Formula, Symmetry, Functional, Result
Ca₂CuIn intermetallic, P4/mmm, PET-OMat-S (machine-learned potential), Hill-averaged shear modulus G_H 21.95 GPa; Young's modulus E in the Hill approximation 54.97 GPa; elastic stiffness coefficient c11 55.00 GPa; elastic stiffness coefficient c12 22.98 GPa; elastic stiffness coefficient c13 27.83 GPa; elastic stiffness coefficient c33 68.55 GPa
Ga2In2AlN5, R-3m, MACE-MPA-0 (machine-learned potential), Hill-averaged shear modulus G_H 88.81 GPa; Young's modulus E in the Hill approximation 231.4 GPa; elastic stiffness coefficient c11 342.7 GPa; elastic stiffness coefficient c12 149.7 GPa; elastic stiffness coefficient c13 95.88 GPa; elastic stiffness coefficient c33 393.9 GPa
aluminum rhodium fluoride AlRhF₆, R-3, PET-MAD-S 1.6+D3(BJ) (machine-learned potential), Hill-averaged shear modulus G_H 50.29 GPa; Young's modulus E in the Hill approximation 116.5 GPa; elastic stiffness coefficient c11 111.9 GPa; elastic stiffness coefficient c12 -4.47 GPa; elastic stiffness coefficient c13 47.14 GPa; elastic stiffness coefficient c33 138.1 GPa
B6P2AsSb3, P3m1, DFT (PBEsol), Hill-averaged shear modulus G_H 100.9 GPa; Young's modulus E in the Hill approximation 238.3 GPa; elastic stiffness coefficient c11 261.4 GPa; elastic stiffness coefficient c12 63.07 GPa; elastic stiffness coefficient c13 41.31 GPa; elastic stiffness coefficient c33 307.8 GPa
Ta₄ZrNbC₂N₄, Cm, MACE-MPA-0 (machine-learned potential), Hill-averaged shear modulus G_H 91.09 GPa; Young's modulus E in the Hill approximation 244.3 GPa; maximum zone-centre vibrational frequency of the computational cell 554.4 cm-1; ΔE_mix vs. Pm Ta₂NbCN₂ and Pm Ta₂ZrCN₂ -0.423 meV per atom; Poisson's ratio ν_H in the Hill approximation 0.341; longitudinal sound velocity v_l (polycrystalline) 5.752 km s⁻¹
barium magnesium oxide BaMgO₂, Pnma, PET-OMat-S (machine-learned potential), Hill-averaged shear modulus G_H 37.59 GPa; Young's modulus E in the Hill approximation 98.18 GPa; energy per atom referenced to the P4/nmm structure 29.96 meV per atom; Poisson's ratio ν_H in the Hill approximation 0.306; longitudinal sound velocity v_l (polycrystalline) 5.220 km s⁻¹; S-wave velocity of the polycrystalline material 2.760 km s⁻¹
lutetium tantalum oxide LuTaO₄, Cmc2₁, SevenNet-l3i5 (machine-learned potential), Hill-averaged shear modulus G_H 53.43 GPa; Young's modulus E in the Hill approximation 138.7 GPa; Poisson's ratio ν_H in the Hill approximation 0.298; longitudinal sound velocity v_l (polycrystalline) 4.625 km s⁻¹; S-wave velocity of the polycrystalline material 2.482 km s⁻¹; Θ_D (elastic) 347.4 K
Sc₂H₂O₂SeS, Pm, DFT (PBEsol), Hill-averaged shear modulus G_H 21.17 GPa; Young's modulus E in the Hill approximation 56.67 GPa; Poisson's ratio ν_H in the Hill approximation 0.338; longitudinal sound velocity v_l (polycrystalline) 5.128 km s⁻¹; S-wave velocity of the polycrystalline material 2.536 km s⁻¹
La₂In₂SiGe₃, P3m1, MACE-MPA-0 (machine-learned potential), Hill-averaged shear modulus G_H 19.45 GPa; Young's modulus E in the Hill approximation 52.51 GPa; maximum zone-centre vibrational frequency of the computational cell 195.1 cm-1; ΔE_mix vs. P-3m1 LaInSi₂ and P-3m1 LaInGe₂ -1.105 meV per atom; Poisson's ratio ν_H in the Hill approximation 0.350; longitudinal sound velocity v_l (polycrystalline) 3.666 km s⁻¹
RuCuAl6, Cmmm, PET-OMAD-S (machine-learned potential), Hill-averaged shear modulus G_H 31.36 GPa; Young's modulus E in the Hill approximation 85.14 GPa; Poisson's ratio ν_H in the Hill approximation 0.357; longitudinal sound velocity v_l (polycrystalline) 5.546 km s⁻¹; S-wave velocity of the polycrystalline material 2.614 km s⁻¹; Θ_D (elastic) 357.0 K
TaVNi₂Al₂ intermetallic, P-4m2, DFT-LDA, Hill-averaged shear modulus G_H 85.44 GPa; Young's modulus E in the Hill approximation 220.1 GPa; elastic stiffness coefficient c11 287.8 GPa; elastic stiffness coefficient c12 119.4 GPa; elastic stiffness coefficient c13 111.2 GPa; elastic stiffness coefficient c33 295.4 GPa
tin hafnium oxide Sn₂HfO₄, P4₂/mbc, CHGNet 0.3.0 (machine-learned potential), Hill-averaged shear modulus G_H 16.46 GPa; Young's modulus E in the Hill approximation 42.57 GPa; elastic stiffness coefficient c11 41.56 GPa; elastic stiffness coefficient c12 31.89 GPa; elastic stiffness coefficient c13 19.20 GPa; elastic stiffness coefficient c33 93.96 GPa
CrRh intermetallic, P4/mmm, MACE-MPA-0 (machine-learned potential), Hill-averaged shear modulus G_H 125.7 GPa; Young's modulus E in the Hill approximation 307.3 GPa; elastic stiffness coefficient c11 353.0 GPa; elastic stiffness coefficient c12 31.02 GPa; elastic stiffness coefficient c13 139.5 GPa; elastic stiffness coefficient c33 360.0 GPa
SrPb₄SeS₄, Imm2, DFT (PBEsol), Hill-averaged shear modulus G_H 30.47 GPa; Young's modulus E in the Hill approximation 77.66 GPa; maximum zone-centre vibrational frequency of the computational cell 231.6 cm-1; ΔE_mix vs. Immm SrPb₄Se₅ and Immm SrPb₄S₅ -0.672 meV per atom; Poisson's ratio ν_H in the Hill approximation 0.274; longitudinal sound velocity v_l (polycrystalline) 3.729 km s⁻¹
nickel palladium oxide NiPdO₂, I4₁22, PET-OMAD-S (machine-learned potential), Hill-averaged shear modulus G_H 44.41 GPa; Young's modulus E in the Hill approximation 123.2 GPa; maximum zone-centre vibrational frequency of the computational cell 633.7 cm-1; ΔE_mix vs. P42/mmc PdO and P42/mmc NiO 25.16 meV per atom; Poisson's ratio ν_H in the Hill approximation 0.388; longitudinal sound velocity v_l (polycrystalline) 5.685 km s⁻¹
Y₃PdIn₂ intermetallic, P-3m1, PET-OMAD-S (machine-learned potential), Hill-averaged shear modulus G_H 11.83 GPa; Young's modulus E in the Hill approximation 33.57 GPa; elastic stiffness coefficient c11 96.00 GPa; elastic stiffness coefficient c12 68.02 GPa; elastic stiffness coefficient c13 42.72 GPa; elastic stiffness coefficient c33 118.0 GPa